Compound  Space group  System  Method  Remark  Formation energy [eV/atom]
ZrSnSe4  Cmmm, orthorhombic  -  DFT (PBEsol)  -  -0.7
C15 ZrV2  -  -  r2SCAN meta-GGA  -  0.1
Ta2HfNbV2C4  Pm, monoclinic  1 + 1 superlattice  DFT (PBE)  -  -0.6
SbAsS2I2  P2_1/m, monoclinic  4 + 4 superlattice  vdW-DF-cx  -  -0.7
MgSn2I6  P-31m  -  PET-OMat-S+D3(BJ) (machine-learned potential)  -  -0.9
NaLiTaNbO6  R3, rhombohedral  1 + 1 superlattice  DFT (PBEsol)  -  -2.7
Mg3Sb2As2P2  Cmm2  1 + 1 superlattice  rVV10  -  -0.1
CuAu-ordered AgInS2  -  -  DFT (PBEsol)  -  -0.4
MoSTe  -  nanosheet  DFT-LDA  -  -0.6
Nb2HfCN2  I4/mmm, tetragonal  -  DFT (PBE)  -  -1.1
ordered Cd0.5Hg0.5As2  F222, orthorhombic  1 + 1 superlattice  LAK  doubtful: it includes the strain energy of another functional's geometry  0.0
TiPtSe2Te2  P3m1, trigonal  2 + 2 superlattice  PET-MAD-S 1.6 (machine-learned potential)  -  -0.7
MoTe2  -  nanosheet  rev-vdW-DF2  -  -0.1
Mg2SnSiO6  R3  -  DFT (PBEsol)  -  -2.5
Na6BiP  P-6m2  1 + 1 superlattice  r²SCAN+D3(BJ)  doubtful: it includes the strain energy of another functional's geometry  -0.5
BaSrPt2As2  P-6m2, hexagonal  4 + 4 superlattice  PET-OMAD-S (machine-learned potential)  -  -1.0
NiPdGeSi  Pm, monoclinic  2 + 2 superlattice  DFT (PBE)  -  -0.4
HfTiBC  Pmc2_1, orthorhombic  1 + 1 superlattice  PET-MAD-S 1.6 (machine-learned potential)  -  -0.7
In2GaN3  P3m1  -  DFT (PBE)  doubtful: it includes the strain energy of another functional's geometry  0.0
TiNbTa2Si8  C222, orthorhombic  1 + 1 superlattice  WC  doubtful: it includes the strain energy of another functional's geometry  -0.6
CsAgO  Cmcm  -  DFT (PBE)  -  -0.7
Sr2SeSO6  Pm  1 + 1 superlattice  MACE-MPA-0 (machine-learned potential)  -  -2.2
MoWSe2Te2  P3m1, trigonal  2 + 2 superlattice  PBE+D3(BJ)  -  -0.4
AgYF4  R-3m  -  SevenNet-l3i5+D3(BJ) (machine-learned potential)  -  -3.1